DFT results

[RPBE//rev-vdW-DF2] C₂H₄ on CH-precovered Rh(111) (4.0 CH/nm²), cell cross-section 1.01 nm^2 (remark: the same calculation in rev-vdW-DF2 missed its lab check on clean surfaces): adsorption energy (negative if bound) = -0.25 eV, change in adsorption energy from the clean surface (positive if weaker) = 0.26 eV
[ωB97M-V//r2SCAN+rVV10] Si(001)-(2×1):H surface, apart from the reacting sites, reaction SiH3CH3(g) → SiH2CH3* + H* (dissociative adsorption) at the two atoms of one dimer (bare Ge and bare Ge), periodic surface cell, 2.36 nm² (remark: r2SCAN+rVV10 missed its lab check on barriers): activation barrier (from the adsorbed state) = 0.68 eV, transition-state energy (relative to the separated reactants) = 0.15 eV, reverse barrier = 2.15 eV, overall barrier (largest rise from any state to a later one) = 0.68 eV
[ωB97M-V//ωB97X-D3(BJ)] gaseous CH2BrI, name: bromoiodomethane: change in the cation's energy on relaxing from the neutral's geometry (the cation is rearranged) = -0.28 eV
[rev-vdW-DF2] H adatom on the Al-terminated Al₃Ta(110) surface, 1.4 hydrogen atoms per square nanometre, energetically most favourable site: vibrational frequency of H in the fixed host (lowest of three modes) = 486 cm⁻¹, vibrational frequency of H in the fixed host (middle of three modes) = 859 cm⁻¹, vibrational frequency of H in the fixed host (highest of three modes) = 1105 cm⁻¹